DFT results

Y2MgRh4As3 [P-4m2, tetragonal] / r2SCAN / mean Bader charge (Y): 1.78 e / mean Bader charge (Mg): 1.58 e / mean Bader charge (Rh): -0.86 e / mean Bader charge (As): -0.56 e
Nd2SnS5 [Pbam, orthorhombic], 119Sn Mössbauer resonance / r2SCAN / isomer shift against CaSnO3 or SnO2 (Sn): 1.22 mm/s / quadrupole splitting (Sn): -0.26 mm/s / field gradient Vzz (Sn): 3.11 ×10²¹ V/m² / field gradient's asymmetry (Sn): 0.32
PaHI2 [R3m, rhombohedral] / r2SCAN+rVV10 / states at Fermi level with spin-orbit coupling: 0.06 per eV per atom
Cs2CePd3F12 [R-3m] / r2SCAN / energy of formation: -2.5 eV/atom